Computed values

crystal & symmetry & system & method & remark & defect formation enthalpy ΔH$_f$ [eV] \\
\hline
trigonal HfZr$_3$Se$_6$Te$_2$ & P3m1, trigonal & neutral Se vacancy defect (v$_\text{Se}$) (site 2 of 6), 36-atom cell, μ$_i$ = μ$_i$(pure element) & PET-OMat-S (machine-learned potential) & doubtful: it includes the strain energy of another functional's geometry & 3.21 \\
monoclinic ordered Fe$_5$Ga$_{0.5}$Al$_{2.5}$ & C2, monoclinic & neutral Fe-on-Al antisite defect (Fe$_\text{Al}$) (next to 10 Fe), 32-atom cell, μ$_i$ = μ$_i$(pure element) & SevenNet-l3i5 (machine-learned potential) & - & 0.84 \\